{"compound": "MnAs", "space_group": "Pnma", "method": "GGA-PBEsol", "V/N [Å³ per atom]": 13.6}